First-principles data

crystal & symmetry & theory & calculated energy band gap [eV] \\
\hline
LiPtAsO$_5$ & No. 2 & HSE06 hybrid DFT & 3.71 \\
LiAs$_3$O$_8$ & No. 65 & HSE06 hybrid DFT & 2.35 \\
KTl2LaS3 & P21/m & DD-RSH-CAM with spin-orbit coupling & 2.48 \\
ZnSnSbP & No. 9 & an optimally tuned hybrid with spin-orbit coupling & 0.82 \\